crystal; case; functional; remark; result
H atom transfer from adsorbed CH₃OH to the Si-terminated C54-TiSi₂(111) surface, leaving CH₂OH*; -; RPBE//rev-vdW-DF2; -; "barrier height from the adsorbed reactant to the transition state 1.48 eV; E_a,app (from the gas-phase reactant) 1.57 eV"
the reaction AlClF2* → AlClF* + F* on Al/Co-terminated CoAl(110); -; rev-vdW-DF2; this method missed its lab check; "barrier height from the adsorbed reactant to the transition state 0.77 eV; E_a,app (from the gas-phase reactant) -1.24 eV"
reaction Mo(acac)* → Mo* + acac* on Mo(111); acac: acetylacetonate; r2SCAN+rVV10//rev-vdW-DF2; "the same calculation in rev-vdW-DF2 missed its lab check; the barrier may be too low, as DFT didn't follow the whole path; an earlier saddle may be higher; the saddle is mainly another motion than the bond's breaking"; barrier height from the adsorbed reactant to the transition state 0.96 eV
formation of Zn(C₂H₅)* and hfac* from Zn(C₂H₅)(hfac)* on the Cu(111) substrate; hfac: hexafluoroacetylacetonate; r2SCAN+rVV10//rev-vdW-DF2; the same calculation in rev-vdW-DF2 missed its lab check; "barrier height from the adsorbed reactant to the transition state 0.25 eV; E_a,app (from the gas-phase reactant) -1.35 eV"
reaction cyclo[C(CF3)CHC(CF3)OSiO]* → SiOC(CF3)(CHC(CF3)(O))* on Ir(211); -; rev-vdW-DF2; this method missed its lab check; barrier height from the adsorbed reactant to the transition state 0.52 eV
the reaction (Cp)* → cyclo[CCHCHCHCH]* + H* on Si-terminated Mo3Si(110); -; r2SCAN+rVV10//rev-vdW-DF2; the same calculation in rev-vdW-DF2 missed its lab check; barrier height from the adsorbed reactant to the transition state 1.03 eV
the reaction BOC(CF3)(CHC(CF3)(O))* → hfac* + B* on Rh(211); hfac: hexafluoroacetylacetonate; RPBE//rev-vdW-DF2; the barrier may be too low, as DFT didn't follow the whole path; barrier height from the adsorbed reactant to the transition state 1.00 eV
MoO(OH)Cl₂* → MoOCl₂* + OH* on the Si-terminated (101̄1) surface of hexagonal MoSi₂; -; rev-vdW-DF2; this method missed its lab check; barrier height from the adsorbed reactant to the transition state 0.36 eV
bond-breaking step that turns adsorbed CH₃C(O)CHCCH into adsorbed CH₂C(O)CHCCH plus hydrogen adatom on Al/Ir-terminated IrAl(110); -; r2SCAN+rVV10//rev-vdW-DF2; the same calculation in rev-vdW-DF2 missed its lab check; barrier height from the adsorbed reactant to the transition state 1.07 eV
scission of surface-bound Hf(NH₂)Cl₃ into surface-bound HfCl₃ and NH₂ on the Hf/N termination of HfN(100); -; r2SCAN+rVV10//rev-vdW-DF2; "the same calculation in rev-vdW-DF2 missed its lab check; the program warned about an electronic state"; barrier height from the adsorbed reactant to the transition state 1.62 eV
the reaction SiIN(C(CH3)(NCH3))(CH3)* → SiN(C(CH3)(NCH3))(CH3)* + I* on Co/Si-terminated CoSi(100); -; rev-vdW-DF2; "this method missed its lab check; an adsorbate has partly split; close to its periodic image, so may depend on the cell's size; the top lies below the separated reactants or products"; barrier height from the adsorbed reactant to the transition state 0.08 eV
Si₂* cracking to 2 atomic Si* on a RhAl(110) slab with an Al/Rh mixed termination; -; RPBE//rev-vdW-DF2; an adsorbate's atoms are at most weakly bonded to each other; barrier height from the adsorbed reactant to the transition state 0.11 eV